ordered ZnS0.6Se0.4 [R3m], -2.4% uniaxial strain along [1-100]
functional: DFT (LDA)
unit-cell parameter a: 3.766 angstrom
unit cell dimension c: 47.21 angstrom
ρ_calc: 4.907 g/cc
average nearest-neighbor distance ⟨dNN⟩: 2.321 angstrom
shortest bond length from Se to its first coordination sphere: 2.369 angstrom
d_max from Se to its first coordination shell: 2.411 angstrom

zinc-blende boron nitride
functional: PET-MAD-S 1.6 (machine-learned potential)
Vickers hardness predicted by an empirical model: 55.75 GPa
longitudinal acoustic velocity (polycrystalline average): 15.59 km/s
aggregate shear-wave velocity VS: 10.24 km/s
Debye characteristic temperature from elastic data: 1853 K
measured: Vickers hardness = 45 GPa (cubic, 298 K), longitudinal speed of sound = 16420 m/s (zinc blende, average calculated from measured elastic moduli), transverse speed of sound = 11200 m/s (zinc blende, orientational average, inelastic X-ray scattering), Debye temperature = 1700 K (zincblende)

sulvanite-type Cu3TaSe4 [P-43m], +2.4% uniaxial strain along [111]
functional: optB88-vdW
calculated lowest direct band-gap energy E_dir: 1.929 eV

Ni6Pd [Immm]
functional: DFT-PBEsol
atomic volume: 11.0 Å3/atom

Al2Mg [P-3m1]
functional: PET-OMat-S (machine-learned potential)
lowest zone-center optical phonon frequency (negative if imaginary): 121.9 cm^-1

cobalt monoaluminide [Cm]
functional: rev-vdW-DF2
calculated bandgap energy: 0.00 eV
measured: CoAl (Pm-3m): band gap = 0 eV (metallic, no gap)

ordered In0.2Ga0.4Al0.4P [Imm2], -3.6% biaxial strain in the (010) plane, other dimensions held
functional: DFT (LDA)
orientationally averaged effective hole mass (harmonic average): 0.275 mₑ
average in-plane stress (tensile positive): -8.533 GPa

Al3Hf3C5 [P63/mmc], -0.5% biaxial strain in the (0001) plane
functional: PET-MAD-S 1.6 (machine-learned potential)
strain energy: 0.830 meV atom⁻¹
average in-plane stress (tensile positive): -2.340 GPa

Al3PAs2 [P3m1]
functional: GFN1-xTB (tight binding)
lowest zone-center optical phonon frequency (negative if imaginary): 45.49 cm^-1

InGaNAs [P3m1]
functional: DFT-PBE
lowest zone-center optical phonon frequency (negative if imaginary): 88.41 cm^-1

AlCuGeSe4 [I-4], +1% biaxial strain in the (100) plane
functional: DFT-PBEsol
orientationally averaged effective hole mass (harmonic average): 0.273 mₑ
strain energy: 0.869 meV atom⁻¹
average in-plane stress (tensile positive): 0.641 GPa

cubic cesium tribromogermanate [Pm-3m]
functional: DFT-PBEsol
average electron effective mass: 0.08 mₑ

ordered GaTeCl0.5I0.5, 2D form, +0.75% biaxial strain in its plane
functional: PW91
orientationally averaged effective hole mass (harmonic average): 0.401 mₑ

SnCs2Br3I3 [R3m], +2% biaxial strain in the (11-20) plane
functional: DFT-r2SCAN
average electron effective mass: 0.35 mₑ

CrZrN2 [P-3m1]
functional: SevenNet-l3i5 (machine-learned potential)
remark: not the ground state
compression modulus: 180 GPa

AlBiO3 [R3m]
functional: PET-OMat-S (machine-learned potential)
atomic volume: 11.5 Å3/atom

Hf2CN [P4/mmm], at 8 GPa
functional: SevenNet-0 (machine-learned potential)
atomic volume: 11.7 Å3/atom

ZrPtGe [F-43m], at 2 GPa
functional: PBE0
calculated lowest direct band-gap energy E_dir: 3.237 eV

In2Ga2SSe3 [P3m1], -1% biaxial strain in the (0001) plane
functional: PBE+D3(BJ)
atomic volume: 25.6 Å3/atom

ordered InGa0.5Al0.5O3 [R3]
functional: SevenNet-l3i5 (machine-learned potential)
remark: without LO-TO splitting
maximum zone-center phonon frequency (no LO-TO splitting): 638 cm^-1

NiIrSi2 [Pmm2]
functional: DFT-PBE
unit-cell parameter a: 2.913 angstrom
lattice constant b: 3.543 angstrom
unit cell dimension c: 14.93 angstrom
ρ_calc: 9.928 g/cc
average nearest-neighbor distance ⟨dNN⟩: 2.376 angstrom

ordered CdS0.5Se0.5 [P3m1]
functional: DFT-PBEsol
calculated bandgap energy: 0.62 eV

AgCdC12 [P6/mmm]
functional: GFN1-xTB (tight binding)
atomic volume: 14.7 Å3/atom

L12 AuPd3 [Pm-3m]
functional: MACE-MPA-0 (machine-learned potential)
lowest zone-center optical phonon frequency (negative if imaginary): 114.6 cm^-1